DFT results

| Crystal | Space group | Case | Functional | Remark | Computed band gap [eV] |
|---|---|---|---|---|---|
| InAl5N6 | P3m1 | +5.4% shear strain between [0001] and [11-20] | HSE06@PBE | - | 2.59 |
| Li₂Co₃VO₈ | R3̄m, #166 | - | HSE06 | doubtful: the step to a band edge, which was taken from another method's bands, may not hold here | 2.10 |